Computed values

Fr2TlAsCl6 (Fm-3m) by r2SCAN shifted to the HSE06 gap with spin–orbit coupling => direct absorption coefficient at 589 nm 3.9 per μm, ideal solar cell efficiency for a 0.5 μm thick absorber with direct absorption only 27.4 %
CsAg3ZrSe4 (P-43m, #215) by r2SCAN+rVV10 shifted to the HSE06 gap => direct absorption coefficient at 589 nm 0.00 per μm, ideal solar cell efficiency for a 0.5 μm thick absorber with direct absorption only 3.8 %
Tl2CeNpO6 (Fm-3m, #225) by r2SCAN shifted to the HSE06 gap => direct absorption coefficient at 589 nm 0.00 per μm, ideal solar cell efficiency for a 0.5 μm thick absorber with direct absorption only 8.3 %
ThIrSb (F-43m) by r2SCAN+rVV10 shifted to the HSE06 gap => direct absorption coefficient at 589 nm 37 per μm, ideal solar cell efficiency for a 0.5 μm thick absorber with direct absorption only 29.9 %
Zr3Ni3Sb4 (I-43d, #220) by r2SCAN shifted to the HSE06 gap => direct absorption coefficient at 589 nm 65 per μm, ideal solar cell efficiency for a 0.5 μm thick absorber with direct absorption only 16.4 %
type-I clathrate Ge19P4Br4 by r2SCAN shifted to the HSE06 gap => direct absorption coefficient at 589 nm 0.00 per μm, ideal solar cell efficiency for a 0.5 μm thick absorber with direct absorption only 14.2 %
MgZrIrAl (F-43m) by r2SCAN shifted to the HSE06 gap => direct absorption coefficient at 589 nm 1.2 per μm, ideal solar cell efficiency for a 0.5 μm thick absorber with direct absorption only 13.8 %
AlTi4Te8 (F-43m, #216) by r2SCAN+rVV10 shifted to the HSE06 gap => direct absorption coefficient at 589 nm 30 per μm, ideal solar cell efficiency for a 0.5 μm thick absorber with direct absorption only 17.2 %
Ca6Pb2NCl (Fm-3m, #225) by r2SCAN+rVV10 shifted to the HSE06 gap => direct absorption coefficient at 589 nm 39 per μm, ideal solar cell efficiency for a 0.5 μm thick absorber with direct absorption only 14.3 %
LiGdAuIn (F-43m, #216) by r2SCAN shifted to the HSE06 gap => direct absorption coefficient at 589 nm 73 per μm, ideal solar cell efficiency for a 0.5 μm thick absorber with direct absorption only 1.1 %
Cs2Pb2O3 (I2_13, #199) by r2SCAN+rVV10 shifted to the HSE06 gap => direct absorption coefficient at 589 nm 0.00 per μm, ideal solar cell efficiency for a 0.5 μm thick absorber with direct absorption only 12.6 %
Lu2MnS4 (Fd-3m, #227) by r2SCAN shifted to the HSE06 gap => direct absorption coefficient at 589 nm 0.00 per μm, ideal solar cell efficiency for a 0.5 μm thick absorber with direct absorption only 4.1 %
Na2TlSb (Fm-3m) by r2SCAN shifted to the HSE06 gap with spin–orbit coupling => direct absorption coefficient at 589 nm 95 per μm, ideal solar cell efficiency for a 0.5 μm thick absorber with direct absorption only 5.9 %
CrCoRuAl (F-43m) by r2SCAN shifted to the HSE06 gap => direct absorption coefficient at 589 nm 78 per μm, ideal solar cell efficiency for a 0.5 μm thick absorber with direct absorption only 12.6 %
MnRh5Se8 (F-43m, #216) by r2SCAN shifted to the HSE06 gap => direct absorption coefficient at 589 nm 37 per μm, ideal solar cell efficiency for a 0.5 μm thick absorber with direct absorption only 16.7 %
Au3InTiTe4 (P-43m, #215) by r2SCAN+rVV10 shifted to the HSE06 gap => direct absorption coefficient at 589 nm 42 per μm, ideal solar cell efficiency for a 0.5 μm thick absorber with direct absorption only 24.9 %
PaCu4Ag (F-43m, #216) by r2SCAN shifted to the HSE06 gap => direct absorption coefficient at 589 nm 63 per μm, ideal solar cell efficiency for a 0.5 μm thick absorber with direct absorption only 16.4 %
Pb2Gd2O7 pyrochlore by r2SCAN shifted to the HSE06 gap => direct absorption coefficient at 589 nm 0.00 per μm, ideal solar cell efficiency for a 0.5 μm thick absorber with direct absorption only 4.0 %
Sr4Al6PoO12 (I-43m, #217) by r2SCAN shifted to the HSE06 gap with spin–orbit coupling => direct absorption coefficient at 589 nm 0.00 per μm, ideal solar cell efficiency for a 0.5 μm thick absorber with direct absorption only 7.6 %
Sc2CrH6 (Fm-3m, #225) by r2SCAN shifted to the HSE06 gap => direct absorption coefficient at 589 nm 17 per μm, ideal solar cell efficiency for a 0.5 μm thick absorber with direct absorption only 30.6 %
LiScNiSi (F-43m, #216) by r2SCAN shifted to the HSE06 gap => direct absorption coefficient at 589 nm 34 per μm, ideal solar cell efficiency for a 0.5 μm thick absorber with direct absorption only 20.8 %
PuNH (F-43m, #216) by r2SCAN shifted to the HSE06 gap => direct absorption coefficient at 589 nm 30 per μm, ideal solar cell efficiency for a 0.5 μm thick absorber with direct absorption only 14.6 %
pyrochlore Tl2Pt2O7 by r2SCAN shifted to the HSE06 gap => direct absorption coefficient at 589 nm 0.0069 per μm, ideal solar cell efficiency for a 0.5 μm thick absorber with direct absorption only 4.4 %
GdPdBi (F-43m, #216) by r2SCAN+rVV10 shifted to the HSE06 gap => direct absorption coefficient at 589 nm 48 per μm, ideal solar cell efficiency for a 0.5 μm thick absorber with direct absorption only 6.6 %